Simulation summary

compound, expt., functional, remark, result
2D heterostructure GaTe/BiI3, -, r²SCAN+rVV10 with HSE06 band edges, -, conduction band offset of the top layer with respect to the bottom layer 1.106 eV
"I-42d ZnGeP2(100) on I-42d ZnSiAs2(100), fit 3", -, r²SCAN+rVV10 with HSE06 band edges, not checked against measurements, valence band offset of the film with respect to the substrate -0.27 eV; conduction band offset of the film with respect to the substrate -0.09 eV
Pm-3m ErMg(100) on Fm-3m GeTe(100), -, r²SCAN+rVV10 with HSE06 band edges, this method failed a lab check: a barrier's change between two metals on one substrate; 4f levels left out, n-type SBH 0.38 eV; p-type SBH -0.09 eV
R-3m Sb(0001) on P63/mcm Y5Ge3(0001), -, r²SCAN+rVV10, -, work of separation per unit area 1.84 J/m2; shortest interatomic distance across the interface 2.79 Å; work function difference (film minus the substrate) 1.63 eV
R-3m Bi(0001) on P4/nmm Bi2OS2(001), -, r²SCAN+rVV10, this method failed a lab check: work of separation, work of separation per unit area 0.36 J/m2
HfSi/α-Ga2O3 (11-20) Schottky junction, -, r²SCAN with HSE06 band edges, this method failed its lab check, n-type SBH 0.13 eV; p-type SBH 4.50 eV
P-6m2 WC (10-10)/P-4m2 InGaAs2 (112) [zincblende (110)] interface, -, r²SCAN+rVV10, -, shortest interatomic distance across the interface 1.97 Å; interfacial dipole 1.26 eV
Pmc21 AlInN2(110) [wurtzite (10-10)] on P21/c HfO2(10-1), -, r²SCAN+rVV10 with HSE06 band edges, -, valence band offset of the film with respect to the substrate 1.02 eV; conduction band offset of the film with respect to the substrate -2.13 eV
Ag (111)/Bi2O3 (−101) interface, -, r²SCAN+rVV10 with HSE06 band edges, -, n-type SBH 1.55 eV
C2/m CuAl(001) on R-3m Ba3V2O8(01-12), -, r²SCAN+rVV10 with HSE06 band edges, this method failed a lab check: a barrier's change between two metals on one substrate, n-type SBH 0.82 eV; p-type SBH 4.52 eV
P4/mcc TaTe4 (100)/P21/c Ba3As14 (001) Schottky contact, -, r²SCAN+rVV10 with HSE06 band edges, this method failed a lab check: a barrier's change between two metals on one substrate, n-type SBH 0.18 eV; p-type SBH 1.58 eV
F-43m CuBr (110)/F-43m GaN (110) interface, -, r²SCAN+rVV10, -, work of separation per unit area 0.83 J/m2; shortest interatomic distance across the interface 1.85 Å; interfacial dipole 1.15 eV
P63/mmc RhTe (10-10)/P41212 SiO2 (100) Schottky contact, -, r²SCAN+rVV10 with HSE06 band edges, this method failed a lab check: a barrier's change between two metals on one substrate, n-type SBH 3.67 eV; p-type SBH 3.89 eV
Fd-3m Ge(110) on I-42d CuGaSe2(110), "the interface of Ge with CuGaSe2: valence band offset = 0.62 eV (in size, amorphous Ge on fractured CuGaSe2, staggered gaps, photoemission)", hybrid DFT (HSE06), -, valence band offset of the film with respect to the substrate 0.88 eV
I41md TaP(103) on C2/m Y2Si2O7(110), -, r²SCAN+rVV10, -, shortest interatomic distance across the interface 1.77 Å; interfacial dipole 1.53 eV
ZrC on 4H-SiC(0001), -, r²SCAN with HSE06 band edges, this method failed its lab check, n-type SBH 2.02 eV; p-type SBH 1.12 eV
Tl (0001)/NiSi (210) interface, -, r²SCAN+rVV10, -, interface separation energy 1.56 J/m2; Wad (capped at 2γ_metal) 0.94 J/m2; Young contact angle θY 0 deg; interfacial separation 1.98 Å
a-Hf0.8Si0.2O2/SiGe insulator-semiconductor interface, -, DFT (r2SCAN), a learned potential made the glass; this method failed its lab check, dielectric film density 7.285 g/cm³; optical dielectric constant of the insulator 3.510
YScO3/Sr0.5Pb0.5SnO3 on NdScO3(001), -, a dielectric-dependent hybrid + SOC, this method failed a lab check: barrier for electrons, conduction band offset of the second layer with respect to the first layer -2.635 eV
In (101)/LiGaO2 (010) interface, -, r²SCAN+rVV10, -, interfacial separation 2.30 Å
Pnma YScO3 (100)/Pm-3m K3OI (100) interface, -, r²SCAN+rVV10, -, work of separation per unit area 1.35 J/m2; shortest interatomic distance across the interface 2.19 Å; interfacial dipole 3.13 eV
R-3m NaScO2(10-14) on Pmc21 ScAlN2(010) [wurtzite (10-10)], -, r²SCAN+rVV10, -, work of separation per unit area 1.33 J/m2; shortest interatomic distance across the interface 2.16 Å; interfacial dipole -0.49 eV
"GdSi/Si (100) Schottky junction, with Cl segregated at the interface", -, DFT (r2SCAN), -, specific interface energy γi 0.50 J/m2
AuCu3/6H-SiC (0001) Schottky junction, -, DFT (r2SCAN), -, specific interface energy γi 1.65 J/m2